Computed values

- Al$_{2}$Y$_{2}$Se (R$\bar{3}$m, No. 166), keeping the Y$_{2}$Ga$_{2}$Se lattice: r²SCAN+SOC density of states within about 0.2 eV of the Fermi level 0.300 states/eV per atom
- Ru$_{3}$Nb$_{5}$ (P4/mmm, No. 123): HSEsol density of states within about 0.2 eV of the Fermi level 0.739 states/eV per atom